Computed values

α-Ta5Si3 (I4/mcm, tetragonal) by r2SCAN meta-GGA => mean phonon frequency (Ta) 143 cm-1, mean phonon frequency (Si) 377 cm-1
Sc2 Se3 (Fddd, orthorhombic) by r2SCAN meta-GGA => mean phonon frequency (Sc) 197 cm-1, mean phonon frequency (Se) 142 cm-1
F1 La1 Mo1 O4 (C2/m, monoclinic) by r2SCAN meta-GGA => mean phonon frequency (La) 134 cm-1, mean phonon frequency (Mo) 300 cm-1, mean phonon frequency (O) 412 cm-1, mean phonon frequency (F) 231 cm-1
Ba3 S1 Se2 (Immm, orthorhombic) by r2SCAN+rVV10 => mean phonon frequency (Ba) 88 cm-1, mean phonon frequency (Se) 112 cm-1, mean phonon frequency (S) 167 cm-1
Cs3 S3 Sb1 (P213, cubic) by r2SCAN+rVV10 => mean phonon frequency (Cs) 54 cm-1, mean phonon frequency (Sb) 117 cm-1, mean phonon frequency (S) 185 cm-1
Ca2MgF6 (P42/mnm) by r2SCAN meta-GGA => mean phonon frequency (Ca) 240 cm-1, mean phonon frequency (Mg) 334 cm-1, mean phonon frequency (F) 269 cm-1
CuAuIn2Te4 (I-42m) by r2SCAN+rVV10 => mean phonon frequency (Cu) 126 cm-1, mean phonon frequency (Au) 52 cm-1, mean phonon frequency (In) 113 cm-1, mean phonon frequency (Te) 115 cm-1
Ca1 Fr1 H3 (Pm-3m, cubic) by r2SCAN meta-GGA => mean phonon frequency (Fr) 49 cm-1, mean phonon frequency (Ca) 162 cm-1, mean phonon frequency (H) 720 cm-1
As2 K3 Nd1 S8 (C2/c, monoclinic) by r2SCAN+rVV10 => mean phonon frequency (K) 99 cm-1, mean phonon frequency (Nd) 109 cm-1, mean phonon frequency (As) 226 cm-1, mean phonon frequency (S) 222 cm-1
B2 Li2 Na2 O5 (Cmcm, orthorhombic) by r2SCAN meta-GGA => mean phonon frequency (Na) 193 cm-1, mean phonon frequency (Li) 453 cm-1, mean phonon frequency (B) 906 cm-1, mean phonon frequency (O) 483 cm-1
SrGaAs (Pnma) by r2SCAN+rVV10 => mean phonon frequency (Sr) 114 cm-1, mean phonon frequency (Ga) 136 cm-1, mean phonon frequency (As) 141 cm-1
Ag1 Cd1 Cu1 Se4 Sn1 (I-4, tetragonal) by r2SCAN+rVV10 => mean phonon frequency (Ag) 77 cm-1, mean phonon frequency (Cu) 115 cm-1, mean phonon frequency (Cd) 98 cm-1, mean phonon frequency (Sn) 135 cm-1, mean phonon frequency (Se) 149 cm-1